PbZrO3 [Pbam], Mo on Zr's site by r2SCAN -> Bader charge of the Mo atom (defect charge +2) 2.86 e, Bader charge of the Mo atom (defect charge +1) 2.61 e, Bader charge of the Mo atom (defect charge 0) 2.31 e, Bader charge of the Mo atom (defect charge -1) 1.95 e